[DFT (LDA)] CrMnTe2(11-20) slab (No. 164), t_film = 8.4 Å: net magnetic moment μ = 2.00 μB per atom
[rev-vdW-DF2+U] corundum V2O3 (No. 167): net magnetic moment μ = 0.80 μB per atom
[DFT-PBEsol] NiCu(110) slab (No. 221), t_film = 5.9 Å (remark: doubtful): net magnetic moment μ = 0.00 μB per atom
[DFT (r2SCAN)] FeRh, (110) surface slab, thickness t ≈ 8 Å: net magnetic moment μ = 2.17 μB per atom
[DFT-PBEsol] CrGeTe2 (No. 58): net magnetic moment μ = 1.00 μB per atom
[DFT-PBEsol] CoAl2 (No. 164): net magnetic moment μ = 0.16 μB per atom
[PBE+U] γ-Ni2SiO4 (remark: doubtful): net magnetic moment μ = 0.57 μB per atom
[revPBE] B2 NiMn (No. 221): net magnetic moment μ = 2.19 μB per atom